DFT results

crystal; symmetry; case; method; Seebeck coefficient α for a doping density of 1e+18/cm³ at room temperature [μV/K]; Seebeck coefficient α for a doping density of 1e+19/cm³ at room temperature [μV/K]; Seebeck coefficient α for a doping density of 1e+20/cm³ at room temperature [μV/K]; Seebeck coefficient α for a doping density of 1e+21/cm³ at room temperature [μV/K]
IrYGe2; No. 71; conduction electrons; HSE06 + SOC; -6; -6; -6; -4